Calculated properties

Calculations on BaSrYBiO6 (F-43m) with DFT (r2SCAN) yield a volume of 15.6 Å³ per atom.